Computed values

At the r²SCAN+rVV10 level, the etch step COF2(g) → COF (on 1 O and 1 Ti) + F (on 1 Ti) (COF2 breaking its C-F bond) on bare anatase TiO2(101) (1.16 nm² cell) (remark: not checked against measurements; the path starts from an adduct; the saddle covers only a later part of the step) shows an activation energy E_a with respect to the adsorbed reactant state of 0.29 eV, a transition state energy E_TS referenced to the free reactants of -0.40 eV and an overall E_a (max. rise from any state to a later state) of 0.29 eV.

At the r²SCAN+rVV10 level, the reaction HfCp(NMe2)3 → Hf(C5H5)(NMe2)2* + NMe2* (opening one of the surface's Si-O bonds; HfCp(NMe2)3 = (cyclopentadienyl)tris(dimethylamido)hafnium) on fluorine-functionalized amorphous SiO2 at a coverage of 4.1 F/nm² (1.45 nm² cell) (remark: this method missed its lab check on barriers; one patch of a glass that a learned potential made; the slab has a lower form) shows a reaction barrier from the adsorbed state of 0.04 eV and a ΔE_TS (vs. separated reactants) of -0.85 eV.

According to HSE06-D3(BJ)//r²SCAN+rVV10, the reaction O-H* + Ir(acac)3 → O-Ir(acac)2* + Hacac (first ligand exchange) on hydroxyl-covered α-Al2O3(0001) surface bearing 15.3 bridging OH groups nm⁻² (1.37 nm² cell) (remark: r2SCAN+rVV10 missed its lab check on barriers; a higher saddle may lie on the way; crowded by its periodic images) has an energy barrier measured from the adsorbed state of 1.42 eV and an activation energy of the reverse reaction starting from the adsorbed products of 0.02 eV.

According to optB88-vdW//r²SCAN+rVV10, the reaction TiCl4 → TiCl3* + Cl* at a full inhibitor layer of acetylacetone (enol) (bound by Hacac → C5H7O2* + ½ H2; 3.4 per nm²) on bare TiN(100) slab (1.78 nm² cell) (remark: not checked against measurements; the adsorbed precursor is ionized, so this holds only at about one per cell) has a reaction barrier from the adsorbed state of 1.54 eV.

At the r²SCAN+rVV10 level, the reaction SiHCl3(g) + H* → SiHCl2* + HCl(g) (exchange with a surface group; the two bonds swap partners) at a surface Ge atom on hydrogen-passivated germanium (110) surface (1.36 nm² cell) (remark: not checked against measurements) shows an energy barrier measured from the adsorbed state of 2.20 eV, a relative energy of the transition state (zero = separated reactants) of 1.93 eV, an activation energy of the reverse reaction starting from the adsorbed products of 1.51 eV and a max(E_j − E_i) over all states i and later states j of the reaction path, including the desorbed state of 2.20 eV.

At the r²SCAN+rVV10 level, the reaction Ru(dmbd)(CO)3 → C9H9O3Ru* + H* (dissociative adsorption; dmbd = 2,3-dimethylbutadiene) on Pt(111), with a quarter layer of O in fcc hollows (2×2) (1.07 nm² cell) (remark: this method missed its lab check on barriers; a higher saddle may lie on the way; its electronic state is in doubt) shows an energy barrier measured from the adsorbed state of 1.39 eV, a relative energy of the transition state (zero = separated reactants) of -0.34 eV, an energy barrier of the reverse step of 0.37 eV and an energetic span of the reaction path (largest rise from any state to a later one) of 1.39 eV.

According to rev-vdW-DF2//r²SCAN+rVV10, the etch step (*N)2SiF2 + H2O(g) → (*N)SiF2(OH) + *NH (H2O breaking the Si-N back bond; once the site has reacted with 1 HF) on amorphous Si3N4 with 4.3 F and 4.3 NH per nm² (at a site where one Si atom starts bonded to F at 1.58, F at 1.58, N at 1.73, N at 1.74 Å, 1.16 nm² cell) (remark: r2SCAN+rVV10 missed its lab check on barriers; its edge-sharing tetrahedra may be unusually reactive; one patch of a glass that a learned potential made; one site of one small amorphous model; the surface is metastable, as it has a lower form) has an energy barrier from the adsorbed state of 1.41 eV, an apparent activation barrier relative to the separated reactants of 0.93 eV and an E_b,rev of 1.54 eV.

At the RPBE//r²SCAN+rVV10 level, the etch step (*Si)2(*SiH)Si(OH) + H2O(g) → (*Si)2Si(OH)2 + *SiH2 (H2O breaking the Si-Si dimer bond) on Si(100)-(2×1) slab, one OH plus one H per dimer, every OH on the same row side (1.18 nm² cell) (remark: r2SCAN+rVV10 missed its lab check on barriers) shows an energy barrier from the adsorbed state of 1.72 eV, an apparent activation barrier relative to the separated reactants of 1.41 eV and an E_b,rev of 1.70 eV.

According to ωB97M-V//r²SCAN+rVV10, the reaction [C5H7O2]* + Hf(OtBu)4 → OtBu* + [C5H7O2]Hf(OtBu)3* (Hf(OtBu)4 = tetrakis(tert-butoxo)hafnium) at a full inhibitor layer of acetylacetone (enol) (bound by Hacac + OH* → C5H7O2* + H2O; 3.3 per nm²) on amorphous HfO2 with 6.7 OH per nm² (1.19 nm² cell) (remark: not checked against measurements; a higher saddle may lie on the way; an unconfirmed saddle; crowded by its periodic images; one patch of a glass that a learned potential made) has a reaction barrier from the adsorbed state of 3.28 eV.

At the RPBE//r²SCAN+rVV10 level, the reaction CH3Cl(g) → CH3* + Cl* (dissociative adsorption; CH3 goes to the C atom and Cl to the Si atom) at an atom of a step's edge and a top atom bonded to it (bare C and bare Si) on 4H-polytype SiC, (0001) surface with bilayer steps, remaining dangling bonds terminated by H (2.62 nm² cell) (remark: r2SCAN+rVV10 missed its lab check on barriers) shows an energy barrier measured from the adsorbed state of 0.74 eV, a relative energy of the transition state (zero = separated reactants) of 0.57 eV and an energy barrier of the reverse step of 3.25 eV.

According to rev-vdW-DF2//r²SCAN+rVV10, the etch step *AlF2 + *F → AlF3(g) (the Al is an adatom, and takes F from the terrace) on NiAl(110) at a terrace F density of 4.3 per nm² (0.92 nm² cell) (remark: not checked against measurements; the saddle may be that of another motion) has an activation barrier of -0.02 eV, an E_a,rev (from the adsorbed products) of 0.71 eV and a largest cumulative energy rise from any state to a later one on the reaction and desorption pathway of 1.67 eV.

According to rev-vdW-DF2//r²SCAN+rVV10, the reaction SiH3Cl(g) → SiH2Cl* + H* (dissociative adsorption) at the two atoms of one dimer (bare Ge and bare Ge) on otherwise H-saturated Si(001)(2×1) (2.36 nm² cell) (remark: r2SCAN+rVV10 missed its lab check on barriers) has an energy barrier measured from the adsorbed state of 0.47 eV, a relative energy of the transition state (zero = separated reactants) of 0.14 eV, an energy barrier of the reverse step of 1.70 eV and an energetic span of the reaction path (largest rise from any state to a later one) of 0.47 eV.

According to RPBE//r²SCAN+rVV10, the ligand transfer O* + Hacac → O-H* + acac*, which hands acac to a top Mo atom (originally bonded to 6 O) on bare α-MoO3(010) (1.29 nm² cell) (remark: not checked against measurements; the slab may be too thin) has an energy barrier from the adsorbed state of 1.86 eV, an apparent activation barrier relative to the separated reactants of 2.11 eV, an E_b,rev of 0.33 eV and an effective barrier, defined as the largest rise from any state to a later state of 2.11 eV.

At the r²SCAN+rVV10 level, the reaction Si-N + HF → Si-F + H-N of one molecule with one Si-N bond in hydrogenated amorphous silicon carbonitride (SiCN:H) with 21% H (modelled as Si46N32C26H28) (at the bond with the lowest transition state found) (remark: barely checked against measurements; the glass is a bond-switching model; this glass's gap and easiest reactions may be those of defects; probably about 0.2 eV too low, to judge by coupled cluster on molecules) shows a transition-state energy above the molecule's lowest state beside the bond of 0.26 eV.

According to optB88-vdW//r²SCAN+rVV10, the reaction NH3 → NH2* + H* on bare Ru(0001) (1.01 nm² cell) (remark: r2SCAN+rVV10 missed its lab check on barriers) has a reaction barrier from the adsorbed state of 1.25 eV and a ΔE_TS (vs. separated reactants) of 0.10 eV.

According to RPBE//r²SCAN+rVV10, the ligand transfer F* + SnCl4 → Cl* + SnFCl3, which hands Cl to a top Zn atom (originally bonded to 4 F and 1 O) on fluorinated wurtzite ZnO(10-10), with 11.9 F per nm² (1.34 nm² cell) (remark: r2SCAN+rVV10 missed its lab check on barriers; a higher saddle may lie on the way; much of the barrier may be the way back from a partly reacted state; the surface is metastable, as it has a lower form) has an energy barrier from the adsorbed state of 0.88 eV, an apparent activation barrier relative to the separated reactants of 1.40 eV, an E_a,rev (from the adsorbed products) of 0.98 eV and a largest cumulative energy rise from any state to a later one on the reaction and desorption pathway of 1.40 eV.

At the ωB97M-V//r²SCAN+rVV10 level, the reaction SiH4(g) + H* → SiH3* + H2(g) (exchange with a surface group; the molecule's H atom bonds to the surface group's H atom, and the rest of the molecule stays on the surface) at a surface N adatom on H-passivated AlN(0001) (2×2) surface with N adatoms (1.00 nm² cell) (remark: not checked against measurements) shows an energy barrier measured from the adsorbed state of 2.81 eV, a relative energy of the transition state (zero = separated reactants) of 2.50 eV and a max(E_j − E_i) over all states i and later states j of the reaction path, including the desorbed state of 2.81 eV.

According to RPBE//r²SCAN+rVV10, the reaction O-H* + ZrCl4 → O-ZrCl3* + HCl (first ligand exchange) on hydroxylated β-Ga2O3(010) with 5.8 terminal and 5.8 bridging OH/nm² (1.37 nm² cell) (remark: r2SCAN+rVV10 missed its lab check on barriers; other bonds change too) has an energy barrier measured from the adsorbed state of 1.11 eV, a relative energy of the transition state (zero = separated reactants) of 0.33 eV, an activation energy of the reverse reaction starting from the adsorbed products of 0.32 eV and a max(E_j − E_i) over all states i and later states j of the reaction path, including the desorbed state of 1.11 eV.

At the RPBE//r²SCAN+rVV10 level, the etch step *OH + *OH → *O + H2O(g) (H2O forming from OH and a neighbouring OH; once the site has reacted with 2 HF) on bare tetragonal SrTiO3(001), SrO-ended (1.21 nm² cell) (remark: not checked against measurements; the initial surface may have a lower form) shows an activation barrier of 0.79 eV and an E_TS − E_intermediate for the reverse step of 0.05 eV.

At the RPBE//r²SCAN+rVV10 level, the reaction SiMe2(NMe2)2 → SiMe2(NMe2)* + NMe2* (SiMe2(NMe2)2 = bis(dimethylamino)dimethylsilane) on clean Mo(110) surface (1.12 nm² cell) (remark: r2SCAN+rVV10 missed its lab check on barriers; crowded by its periodic images) shows a reaction barrier from the adsorbed state of 0.09 eV and a ΔE_TS (vs. separated reactants) of 0.93 eV.

At the RPBE//r²SCAN+rVV10 level, the reaction SiH2Cl2(g) → SiHCl2* + H* (dissociative adsorption) at the two atoms of one dimer (bare Si and bare Si) on clean Si(001)-(2×1) with one top-layer As neighbour that is not bonded to the reaction site, at the nearest like site (2.36 nm² cell) (remark: r2SCAN+rVV10 missed its lab check on barriers) shows an energy barrier measured from the adsorbed state of 0.27 eV, a relative energy of the transition state (zero = separated reactants) of 0.40 eV, an energy barrier of the reverse step of 2.08 eV and an energetic span of the reaction path (largest rise from any state to a later one) of 0.40 eV.

At the optB88-vdW//r²SCAN+rVV10 level, the reaction HfCp(OMe)3 → HfC8H14O3(H)* (in which the surface's O-H bond parts, with what it took from the surface in brackets; HfCp(OMe)3 = (cyclopentadienyl)trimethoxohafnium) on amorphous Ta2O5 surface with an OH density of 4.7 nm⁻² (1.27 nm² cell) (remark: r2SCAN+rVV10 missed its lab check on barriers; from a constrained structure, not a true saddle; includes a rearrangement of the surface; one patch of a glass that a learned potential made; the slab has a lower form) shows a reaction barrier from the adsorbed state of -0.03 eV.

According to rev-vdW-DF2//r²SCAN+rVV10, the etch step *In + *OH + HF(g) + NH3(g) → *In-F + H2O(g) + NH3(g) (HF turning OH into H2O, with NH3 as the proton's relay, with its F going to In) on amorphous InGaZnO4 surface with an OH density of 6.9 nm⁻² (1.16 nm² cell) (remark: not checked against measurements; a barrierless path may exist; a higher saddle may lie on the way; one patch of a glass that a learned potential made; the saddle covers only a later part of the step; the surface is metastable, as it has a lower form) has an activation energy referenced to the starting configuration of the path of 0.05 eV and an apparent activation barrier relative to the separated reactants of -1.56 eV.

According to r²SCAN+rVV10, the reaction HfCp(NMe2)3 → Hf(C5H5)(NMe2)2* + NMe2* (HfCp(NMe2)3 = (cyclopentadienyl)tris(dimethylamido)hafnium) on clean W(110) surface (1.13 nm² cell) (remark: this method missed its lab check on barriers; crowded by its periodic images; the adsorbed molecule has a nearly broken bond) has a reaction barrier from the adsorbed state of 1.19 eV.